crystal & system & functional & remark & interatomic Si-F distance in the activated complex (bond made by the reaction) [Å] & interatomic O-H distance in the activated complex (bond made by the reaction) [Å] & fluorine-hydrogen distance in the transition-state geometry, for the bond that breaks [Å] & silicon-oxygen distance in the transition-state geometry, for the bond that breaks [Å] & lower limit of the imaginary vibrational frequency at the transition state [cm⁻¹] \\
\hline
amorphous SiO$_{2}$ with a surface OH concentration of 4.1 × 10¹⁴ cm⁻² & etch step (*O)3Si(OH) + HF(g) → (*O)3SiF + H2O(g) (HF replacing OH), at a site where one Si atom starts bonded to O at 1.59, O at 1.61, O at 1.64, O at 1.65 Å, 1.45 nm² cell & r2SCAN+rVV10 & one patch of a glass that a learned potential made; one site of one small amorphous model; the surface is metastable, as it has a lower form & 1.97 & 1.14 & 1.24 & 1.73 & 608 \\
Si(100)-(2×1), with one OH and one H on each dimer, and every OH on the same side of the row & etch step (*Si)2(*SiH)Si(OH) + HF(g) → (*Si)2(*SiH)SiF + H2O(g) (HF replacing OH), 1.18 nm² cell & r2SCAN+rVV10 & - & 2.20 & 1.03 & 1.44 & 1.82 & 339 \\